{"formula": "BAl2PAs2", "sg": "I-4m2", "xc": "DFT (LDA)", "C33 [GPa]": 175.2, "C44 [GPa]": 66.75, "Poisson's ratio ν_H in the Hill approximation": 0.258, "empirical Vickers hardness estimate [GPa]": 8.435, "longitudinal sound velocity v_l (polycrystalline) [km/s]": 6.814, "transverse wave speed c_T in a polycrystalline solid [km/s]": 3.894}
{"formula": "ZrHfS2Se2", "sg": "Cm", "case": "under uniaxial strain of +3% in the [010] direction", "xc": "MN12-SX", "calculated band gap [eV]": 1.56}
{"formula": "Co2MgSr3O6", "sg": "C2", "xc": "r²SCAN+rVV10", "remark": "not the ground state", "E_form [eV/atom]": -2.33}
{"formula": "Sn3CGe2", "sg": "I-4m2", "xc": "DFT (LDA)", "E_form [eV/atom]": 0.51}
{"formula": "InBi3S6", "sg": "R3m", "xc": "r²SCAN+D4", "hole conductivity effective mass (directional harmonic mean) [m_0]": 1.007}
{"formula": "hafnium germanate", "sg": "Pmmm", "xc": "DFT (LDA)", "calculated E_g (direct) [eV]": 1.174}
{"formula": "VRu2", "sg": "Immm", "xc": "OFR2", "DOS within ~0.2 eV of E_F [states/eV per atom]": 1.346, "average v_F [10⁵ m/s]": 3.306}
{"formula": "Y4Co4Si3Ge", "sg": "I4mm", "xc": "DFT-PBEsol", "DOS within ~0.4 eV of E_F [states/eV per atom]": 0.881, "polycrystalline shear modulus in the Voigt-Reuss-Hill approximation [GPa]": 58.53, "Hill-averaged Young's modulus [GPa]": 147.7, "Γ-point frequency of the computational cell's topmost phonon branch [1/cm]": 362.0, "excess enthalpy over a mechanical mixture of P4/nmm YCoSi and P4/nmm YCoGe [meV/atom]": 1.295, "Poisson's ratio ν_H in the Hill approximation": 0.262}
{"formula": "Pt5Ta", "sg": "C2/m", "case": "-1.5% (001) biaxial strain", "xc": "DFT (LDA)", "DOS within ~0.2 eV of E_F [states/eV per atom]": 0.649}
{"formula": "W2SSe3", "sg": "P3m1", "xc": "vdW-DF2", "volume [A^3/atom]": 22.6}
{"formula": "ZnHgMgSe3", "sg": "P3m1", "case": "-3% (11-20) biaxial strain", "xc": "Hartree-Fock", "lowest ω_opt(Γ) (< 0 if imaginary) [1/cm]": 35.85}
{"formula": "In2Rb3I5", "sg": "C2/m", "xc": "DFT-r2SCAN", "remark": "doubtful", "hole conductivity effective mass (directional harmonic mean) [m_0]": 2.121}